* TiCoAl (Cmcm), (001) surface, 10.0 Å film: DFT-HSE06 calculated band gap 0.0 eV
* tetragonal Th$_{2}$NSbO (I-4m2, #119): DFT-HSE06 calculated band gap 1.0 eV